First-principles data

Compound  Space group  System  Theory  Lattice thermal conductivity [W/(m K)]  Isotopically pure lattice thermal conductivity [W/(m K)]  Lattice thermal conductivity in 100 nm grains [W/(m K)]  Lattice thermal diffusivity [mm²/s]  Isochoric heat capacity [MJ/(m³ K)]  Heat capacity weighted anharmonic linewidth percent of frequency
Al₄BaSe₇  Pc, No. 7  300 K  r²SCAN+rVV10  0.50  0.51  0.47  0.35  1.44  5.2